Simulation summary

Mo-doped ZnO (P63mc, 6.25% of Zn sites substituted, 2.6×10²¹ cm⁻³), ordered neutral dopants, r2SCAN lattice parameters of the pristine host, site symmetry 3m by r²SCAN (remark: not checked against measurements) → ⟨dNN⟩ around Mo 2.029 Å, d_min(Mo–NN) 2.023 Å, longest first-neighbour distance around the molybdenum atom 2.045 Å, deviation of the molybdenum position from the ideal site 0.25 Å, total magnetization per dopant atom 2.93 μ_B, ⟨dNN⟩ of the replaced atom in the pure host 1.973 Å
molybdenum-doped β-Ga2O3 (C2/m) at a doping level of 9.5×10²⁰ cm⁻³ (2.5% of the gallium sites), periodic array of neutral dopants, site beside 6 O, at the undoped r2SCAN lattice, site symmetry m by r²SCAN (remark: not checked against measurements) → ⟨dNN⟩ around Mo 2.098 Å, d_min(Mo–NN) 2.066 Å, longest first-neighbour distance around the molybdenum atom 2.137 Å, deviation of the molybdenum position from the ideal site 0.03 Å, total magnetization per dopant atom 3 μ_B, ⟨dNN⟩ of the replaced atom in the pure host 1.998 Å